Relaxed structures from a DFT study of these cases:
- solid Ga(C13H25N2)(Me)2 (C13H25N2 has SMILES CC(=CC(C)=NC(C)(C)C)[N-]C(C)(C)C); molecular crystal, hypothetical packing copied from the Al analogue
- gaseous Ga(C13H25N2)(Me)2 (C13H25N2 has SMILES CC(=CC(C)=NC(C)(C)C)[N-]C(C)(C)C); hypothetical packing copied from the Al analogue

They can include metastable forms, forms that only their symmetry keeps from distorting, and reference structures, such as a clean host or a free molecule. Many lattices were held, and may come from another functional.

The crystal (GaC15H31N2), relaxed in rev-vdW-DF2 with the lattice free:
{"group": "Fdd2", "cell": {"a": 17.693, "b": 23.301, "c": 8.037}, "sites": [["C", "8a", 0, 0, 0.2143], ["C", "16b", 0.0333, 0.198, 0.2493], ["C", "16b", 0.0484, 0.0651, 0.6971], ["C", "16b", 0.0599, 0.4682, 0.6445], ["C", "16b", 0.0976, 0.2019, 0.9798], ["C", "16b", 0.1073, 0.4383, 0.7762], ["C", "16b", 0.1087, 0.1834, 0.1618], ["C", "16b", 0.1239, 0.1184, 0.1618], ["Ga", "8a", 0, 0, 0.8205], ["H", "8a", 0, 0, 0.3501], ["H", "16b", 0.0093, 0.1013, 0.6777], ["H", "16b", 0.0137, 0.3133, 0.6656], ["H", "16b", 0.024, 0.1748, 0.3663], ["H", "16b", 0.0301, 0.2444, 0.2743], ["H", "16b", 0.052, 0.1759, 0.9247], ["H", "16b", 0.0683, 0.0508, 0.5736], ["H", "16b", 0.0719, 0.4304, 0.8861], ["H", "16b", 0.0745, 0.3587, 0.3401], ["H", "16b", 0.0763, 0.0955, 0.1036], ["H", "16b", 0.0815, 0.2474, 0.9712], ["H", "16b", 0.0952, 0.2157, 0.566], ["H", "16b", 0.0976, 0.0815, 0.7664], ["H", "16b", 0.1015, 0.4448, 0.1541], ["H", "16b", 0.119, 0.3507, 0.5377], ["H", "16b", 0.1194, 0.1471, 0.4864], ["N", "16b", 0.0749, 0.4657, 0.4819]]}

A free molecule (15 C, 1 Ga, 31 H and 2 N atoms), relaxed in rev-vdW-DF2:
49
pbc="F F F"
H 2.569 1.97 -0.175
H 1.088 3.001 -2.54
H 1.713 3.621 -1.001
H 0.006 3.84 -1.416
H 3.452 -0.335 2.173
H 3.806 1.087 1.178
H 4.012 -0.541 0.505
H -2.701 2.463 0.275
H -3.287 3.287 -1.194
H -1.689 3.684 -0.521
H -3.14 0.2 -0.729
H -2.576 -0.15 -2.387
H -3.797 1.108 -2.099
H -0.914 1.478 -3.552
H -1.049 3.195 -3.085
H -2.495 2.294 -3.551
H 2.692 -2.89 0.204
H 2.556 -3.825 1.711
H 3.529 -2.352 1.684
H 0.339 -1.218 3.441
H 2.08 -0.881 3.405
H 1.506 -2.518 3.798
H 0.172 -3.479 0.475
H -0.809 -2.624 1.7
H 0.327 -3.889 2.197
H 0.103 -2.604 -1.526
H -0.836 -1.467 -2.504
H -1.679 -2.651 -1.472
H -2.559 0.505 1.444
H -1.621 -0.632 2.421
H -2.904 -1.239 1.347
C 1.71 1.304 -0.125
C 0.578 1.8 -0.813
C 1.957 0.13 0.624
N -0.587 1.16 -0.905
N 1.065 -0.842 0.816
C 0.848 3.144 -1.475
C 3.38 0.077 1.162
C -2.395 2.864 -0.703
C -2.883 0.647 -1.697
C -1.534 2.216 -3.019
C 2.611 -2.806 1.299
C 1.319 -1.635 3.166
C 0.177 -3.059 1.49
C -1.8 1.739 -1.573
C 1.321 -2.043 1.679
C -0.805 -1.982 -1.532
C -2.097 -0.494 1.438
Ga -0.756 -0.659 -0.04

A free molecule (15 C, 1 Ga, 31 H and 2 N atoms), relaxed in rev-vdW-DF2:
49
pbc="F F F"
H -2.276 2.211 -0.662
H -3.906 -0.146 1.201
H -3.885 1.358 0.266
H -3.327 1.353 1.949
H -0.691 2.55 -3.117
H 0.538 3.417 -2.18
H -1.171 3.552 -1.737
H -2.21 -1.559 4.088
H -3.273 -0.511 3.143
H -1.637 0.048 3.585
H 0.172 -2.738 1.706
H -0.748 -3.057 3.186
H 0.293 -1.618 3.094
H -3.465 -1.998 0.931
H -2.898 -3.217 2.096
H -2.06 -3.006 0.535
H 1.005 0.566 -3.769
H 2.696 1.086 -3.947
H 1.437 2.295 -3.677
H 3.062 2.033 -0.244
H 2.229 3.199 -1.29
H 3.723 2.416 -1.856
H 2.433 -1.03 -2.301
H 3.109 -0.449 -0.752
H 3.853 0.042 -2.283
H 0.409 -2.159 -1.9
H -0.065 -3.096 -0.473
H 1.658 -2.88 -0.851
H 1.518 0.287 2.46
H 2.831 0.41 1.277
H 2.491 -1.151 2.058
C -1.512 1.468 -0.44
C -1.919 0.521 0.526
C -0.321 1.656 -1.178
N -1.144 -0.457 0.995
N 0.739 0.85 -1.113
C -3.339 0.771 1.014
C -0.401 2.862 -2.102
C -2.231 -0.823 3.269
C -0.39 -2.258 2.519
C -2.569 -2.474 1.351
C 1.757 1.284 -3.407
C 2.793 2.257 -1.286
C 2.891 -0.171 -1.792
C -1.607 -1.463 2.008
C 2 1.082 -1.893
C 0.677 -2.379 -0.854
C 2.025 -0.245 1.64
Ga 0.706 -0.686 0.205
